First-principles data

Q: What does transition-state theory on optB88-vdW//r²SCAN+rVV10 give for tetrakis(dimethylamido)hafnium adsorbed on a full inhibitor layer of butanoic acid (bound by nPrCOOH → C4H7O* + O* + ½ H2; 4.0 per nm²), less one molecule per cell, on W (110), bare (1.48 nm² surface unit cell) (remark: not checked against measurements; with estimated vibrations)?
A: The Arrhenius activation energy of molecular desorption (250 °C) is 1.41 eV, the log10 of the rate constant of molecular desorption in s⁻¹ (150 °C) is 2.3, the log10 of the rate constant of molecular desorption in s⁻¹ (250 °C) is 5.5 and the log10 of the rate constant of molecular desorption in s⁻¹ (350 °C) is 7.7.

Task: estimate the rev-vdW-DF2 result for the reaction Ti(N(CH3)2)3(Cp)* → Ti(CH3NCH2)(N(CH3)2)2(Cp)* + H* on Si-terminated TiSi(210) (axes b < c < a) (remark: this method missed its lab check).
Answer: activation barrier from the adsorbed reactant 0.77 eV and energy of the transition state relative to the gas-phase reactant -0.41 eV

Q: What does rev-vdW-DF2 give for SiH₃OC(CH₃)(CHC(CH₃)(O)) adsorbed on the Ru (101̄1) facet (remark: this method missed its lab check on binding energies; a lower, chelated state may have been missed; some starts fell apart, so it may be short-lived)?
A: The harmonic free energy of adsorption at 10 Pa (200 °C) is 0.18 eV, the harmonic free energy of adsorption at 10 Pa (300 °C) is 0.46 eV and the harmonic free energy of adsorption at 10 Pa (400 °C) is 0.73 eV.

Q: What does PBEsol on r²SCAN+rVV10 geometries give for a freestanding HfO₂ membrane with (001) faces and 6 cation layers, derived from the polar oIII polymorph (Pca2_1) (polar axis c, 1×2 cell, with 2 × (OH⁻ added on the positive face and H⁺ added on the negative face), doped with 1 Si for Hf per 52 Å² cell, dopants in the middle layers) (remark: not checked against measurements)?
A: The solution energy (taking up α-cristobalite and giving off monoclinic HfO2) is 1.321 eV per Si.

Task: estimate the r²SCAN+rVV10 result for atomic S adsorbed on hydroxylated α-Al2O3(0001), with 15.3 bridging OH per nm² (adsorbate loading of 0.73 per nm²).
Answer: shortest bond from adsorbate S to surface O 1.79 Å and shortest hydrogen bond (O-H···S, from the surface's H to the acceptor) 2.32 Å

Q: What does RPBE + dilute-defect thermodynamics with r²SCAN vibrations give for the point defect Mo_Si in Mo₅Si₃ (space group I4/mcm) (4-fold site with point symmetry 422) (remark: not checked against measurements)?
A: The log10 of the equilibrium concentration per lattice site at 400 °C (stoichiometric crystal) is -14.9, the log10 of the equilibrium concentration per lattice site at 400 °C (0.2 at.% excess Mo) is -9.5 and the log10 of the equilibrium concentration per lattice site at 400 °C (0.2 at.% excess Si) is -21.3.

Task: estimate the LDA result for a rutile-based superlattice of TiO₂ and ZrO₂ layered parallel to the (101) plane (1 cation layers alternating with 1, unstressed Pc phase, parent rutile axes) (remark: the same calculation in r2SCAN+rVV10 missed its lab check; the cell is polar, so this may be a frozen ferroelectric's response; undoped rutile TiO2 comes out much too soft).
Answer: soft-mode frequency along a 85 cm-1, soft-mode frequency along b 140 cm-1, soft-mode frequency along c 85 cm-1, soft-mode share of the ionic permittivity along a 0.18, soft-mode share of the ionic permittivity along b 0.34 and soft-mode share of the ionic permittivity along c 0.14

Q: What does PBEsol on HSE06 geometries give for a Si dangling bond (backed by three Si) (charge 0; spin moment 1 μB; 0.7 Å into the Si from the Si/SiO2 interface at the channel's lower face; nearest its centre are Si at 0.0 Å, Si at 2.3 Å and Si at 2.3 Å) in a stack of Al-doped HfO2/SiO2 on Si(001) (remark: atoms' shifts narrowly missed their lab check; one small model of the interface)?
A: The initial-state Si 2p binding-energy shift caused by the defect (one atom 0.0 Å from the defect's centre) is 0.32 eV, the initial-state Si 2p binding-energy shift caused by the defect (mean over 2 atoms 2.3 Å from the defect's centre) is 0.08 eV, the initial-state Si 2p binding-energy shift caused by the defect (one atom 2.4 Å from the defect's centre) is 0.04 eV, the initial-state O 1s binding-energy shift caused by the defect (one atom 3.3 Å from the defect's centre) is -0.01 eV, the initial-state Si 2p binding-energy shift caused by the defect (mean over 2 atoms 3.4 Å from the defect's centre) is 0.04 eV and the initial-state O 1s binding-energy shift caused by the defect (mean over 3 atoms 3.6 Å from the defect's centre) is 0.01 eV.

Q: What does DD-r²SCAN give for a vacancy of Ge in zinc-blende SiGe (space group F-43m) (an ordered alloy, in its lowest form at each charge) (remark: the same atoms are lower as another defect; the spin is unsure; not checked against measurements)?
A: The lowest principal value of the elastic dipole (positive if it expands the crystal) (charge 0) is -18.9 eV, the middle principal value of the elastic dipole (positive if it expands the crystal) (charge 0) is -18.9 eV and the highest principal value of the elastic dipole (positive if it expands the crystal) (charge 0) is 0.4 eV.

Task: estimate the HSE06 result for vacant O site in amorphous In–Ga–Zn oxide (In:Ga:Zn = 1:4:1) (174-atom model no. 3) (remark: a learned potential made the glass; not checked against measurements; the RPA puts such levels lower in energy).
Answer: transition level below conduction band (+2/0, between each charge's most stable site) 0.15 eV

Task: estimate the r2SCAN result for an O atom (bonded to 1 In and 3 Zn; 3.61 Å from the defect) at interstitial H (charge +1; as a hydroxyl; nearest metals Ga at 2.3 Å, Ga at 2.7 Å, Zn at 2.7 Å, In at 2.8 Å and Zn at 3.0 Å) in amorphous InGaZnO4 (cooled at 270 K/ps) (remark: such values missed their lab check; a learned potential made the glass).
Answer: quadrupole coupling C_Q of ¹⁷O 2.57 MHz and field-gradient asymmetry η 0.59

Q: What does ωB97M-V//r²SCAN+rVV10 give for benzotriazole adsorbed on β-Si3N4(0001) with 6.0 F and 6.0 NH per nm² (molecularly adsorbed at 0.67 per nm²) (remark: not checked against measurements)?
A: The adsorption energy (negative if bound) is -0.73 eV.

Task: estimate the PBE0-D3(BJ)//ωB97X-D3(BJ) result for the PI₂⁻ + I dissociation channel of electron attachment to an isolated PI₃ molecule (remark: not checked against measurements).
Answer: thermochemical threshold energy at 0 K -0.06 eV

Q: What does r²SCAN on HSE06 geometries give for an In_Si-Feᵢ pair in c-Si (charge +1, spin 2, about Cs symmetry, nucleus: Si with 4 Si at 2.36 Å, 5.93 Å from the atom with the most spin, mean of 2 alike)?
A: The net spin on the atom (in its Voronoi cell) is 0.022 electrons.

Q: What does PBEsol give for boron-doped wurtzite GaN (4.17% of cation sites) ((0001) film biaxially strained by +3%, one Ga₄₆B₂N₄₈ SQS, P reversal in 48 f.u., lowest path found, path unconstrained) (remark: not checked against measurements)?
A: The switching barrier is 93.9 meV per formula unit.

Task: estimate the B2GP-PLYP-D3(BJ)//ωB97X-D3(BJ) result for the dissociation of CoClBr₂ into CoClBr and Br in the gas phase (remark: not checked against measurements).
Answer: bond dissociation energy at 0 K 1.23 eV

Task: estimate the r²SCAN+rVV10 result for polar o-ZrO₂ with 9.38% of the cations replaced by Co and 4.69% of the O sites left vacant as compensation (zero stress, one Zr₂₉Co₃O₆₁ special quasirandom structure (SQS)) (remark: not checked against measurements).
Answer: Hill bulk modulus 200 GPa and Hill shear modulus 83 GPa

Task: estimate the r²SCAN+rVV10 result for bis(tert-butylimido)bis(dimethylamido)molybdenum adsorbed on a full inhibitor layer of butanethiol (bound by BuSH → C4H9S* + ½ H2; 5.9 per nm²), less one molecule per cell, on bare Mo(110) (1.54 nm² cell) (remark: not checked against measurements; its electronic state is in doubt).
Answer: molecular adsorption energy (negative if bound) -0.71 eV

Task: estimate the r²SCAN+rVV10 result for the reaction [C2H3O2]* + Mo(cht)(CO)3 → [C2H3O2]Mo(cht)(CO)2* + CO (Mo(cht)(CO)3 = tricarbonyl(cycloheptatriene)molybdenum) at a full inhibitor layer of acetic acid (bound by AcOH → C2H3O2* + ½ H2; 5.6 per nm²), less one molecule per cell, on TiN(100) (clean surface) (1.78 nm² surface unit cell) (remark: a spectator ligand has slipped on or left its metal; an unconfirmed saddle).
Answer: Bader charge of the reacting O atom at the transition state -1.27 e, Bader charge of the reacting Mo atom at the transition state 1.47 e and Bader charge of the reacting C atom at the transition state 1.19 e

Task: estimate the LAK on r²SCAN geometries result for a Ga atom (bonded to 4 O; to 5 O without the defect; 1.97 Å from the defect) at an O vacancy (charge +2; the missing O was bonded to 1 In and 2 Ga; nearest metals Ga at 2.0 Å, In at 2.4 Å, Ga at 2.5 Å, Ga at 3.4 Å and Ga at 3.7 Å) in amorphous In-Ga mixed oxide with a molar In-to-Ga ratio of 1:5 (remark: such values missed their lab check; a learned potential made the glass; the structure isn't a minimum in HSE06; includes a lasting rearrangement of the glass).
Answer: quadrupole coupling C_Q of ⁷¹Ga 39.3 MHz

Q: What does scalar-relativistic r²SCAN give for an isolated pair of neutral Ga and Kr atoms (lowest electronic state found, classical scattering by the repulsive part of the potential, Kr striking Ga at rest, by laboratory energy) (remark: not checked against measurements)?
A: The nuclear stopping cross section (at 220 eV) is 454 eV Å², the nuclear stopping cross section (at 661 eV) is 820 eV Å², the nuclear stopping cross section (at 2202 eV) is 1510 eV Å² and the nuclear stopping cross section (at 6606 eV) is 2360 eV Å².

Task: estimate the r2SCAN result for an O atom (neighbours Zn at 1.96 Å (which has 4 O), Zn at 2.23 Å (5 O), In at 2.24 Å (4 O), In at 2.28 Å (6 O); 2.89 Å from the defect) at an O vacancy holding one H (charge +1; as H on metal; the missing O was bonded to 2 In and 1 Ga; nearest metals In at 2.1 Å, In at 2.4 Å, Zn at 2.6 Å, Ga at 2.7 Å and Zn at 3.1 Å) in a-In–Ga–Zn–O with cation ratio In:Ga:Zn = 2:1:1 (remark: such values missed their lab check; a learned potential made the glass; the sign means little, as η is near 1).
Answer: quadrupole coupling C_Q of ¹⁷O 1.02 MHz and field-gradient asymmetry η 0.97

Q: What does rev-vdW-DF2//r²SCAN+rVV10 give for the reaction OH(surface) + HF(g) → F(surface) + H2O(g) on 4H-SiC(0001), with one OH on each top Si atom, after replacing 1.0 OH per nm² by F (0.98 nm² cell) (remark: r2SCAN+rVV10 missed its lab check on metals; on the hexagonally stacked one of this polytype's two terraces; the starting surface has a lower form)?
A: The mean reaction energy (from zero up to this coverage) is -0.14 eV.

Q: What does r2SCAN give for calcium- and titanium-codoped wurtzite AlN, with 16.7% and 16.7% of cation sites occupied, respectively ((0001) film, -1% epitaxial strain, one Al₃₂Ca₈Ti₈N₄₈ SQS supercell) (remark: the same calculation in r2SCAN+rVV10 missed its lab check)?
A: The optical permittivity perpendicular to c is 5.13 and the optical permittivity along c is 5.32.